[SevenNet-l3i5 (machine-learned potential)] tetragonal InB4N5 in I-4m2, no. 119: lowest ω_opt(Γ) (< 0 if imaginary) = 118.4 cm^-1
[r²SCAN] CdPtNiPb in F-43m: lowest ω_opt(Γ) (< 0 if imaginary) = 60.91 cm^-1
[optB88-vdW] orthorhombic BFCl2 in Cmcm, no. 63, at 1.5 gigapascals: lowest ω_opt(Γ) (< 0 if imaginary) = 54.13 cm^-1
[GGA-PBEsol] orthorhombic MoAgNi2 in Pmm2, no. 25: lowest ω_opt(Γ) (< 0 if imaginary) = 83.53 cm^-1, EPC constant λ = 0.744, 300 K electron mean free path = 2.432 nm
[rVV10] Ti3S5Se in Cm: lowest ω_opt(Γ) (< 0 if imaginary) = 57.25 cm^-1
[DFT-LDA] rhombohedral CsWBr6 (cesium hexabromotungstate(V)) in R-3m, no. 166, (0001)-plane biaxial strain: +1.5%: lowest ω_opt(Γ) (< 0 if imaginary) = -33.99 cm^-1
[PET-OMat-S (machine-learned potential)] monoclinic MoP2 (molybdenum diphosphide) in C2/m, no. 12: lowest ω_opt(Γ) (< 0 if imaginary) = 170.5 cm^-1
[PET-OMat-S+D3(BJ) (machine-learned potential)] ZnAg2SiTe4 in I-42m: lowest ω_opt(Γ) (< 0 if imaginary) = 35.43 cm^-1, direction-averaged lattice contribution to the thermal conductivity at room temperature = 0.824 W/m·K, lattice thermal conductivity perpendicular to the c axis at room temperature = 0.923 W/m·K, κL along the c axis at room temperature = 0.625 W/m·K, lattice thermal conductivity (κxx + κyy + κzz)/3 at room temperature with one isotope per element = 0.830 W/m·K
[GGA-PBEsol] hexagonal Nb2PtAl3 in P6_3/mmc, no. 194: lowest ω_opt(Γ) (< 0 if imaginary) = 82.74 cm^-1, ab-plane electron-phonon resistivity at room temperature = 32.00 micro-ohm cm, e-ph resistivity at room temperature (I ∥ c) = 8.866 micro-ohm cm, EPC constant λ = 0.137, 300 K electron mean free path = 16.49 nm
[GGA-PBEsol] cubic CaMgSi (calcium magnesium silicide) in F-43m, no. 216: lowest ω_opt(Γ) (< 0 if imaginary) = 229.4 cm^-1, signed birefringence (nε − nω) = 0.000
[GGA-PBEsol] tetragonal Y3PdZn2 in P4/mmm, no. 123: lowest ω_opt(Γ) (< 0 if imaginary) = 72.93 cm^-1, ab-plane electron-phonon resistivity at room temperature = 35.15 micro-ohm cm, e-ph resistivity at room temperature (I ∥ c) = 71.12 micro-ohm cm, EPC constant λ = 0.419, 300 K electron mean free path = 3.957 nm
[GGA-PBEsol] monoclinic Ca5B3O9F in Cm, no. 8, at 2 gigapascals: lowest ω_opt(Γ) (< 0 if imaginary) = 27.34 cm^-1, ε∞ (isotropic average) = 3.007, n∞ (orientational average) = 1.734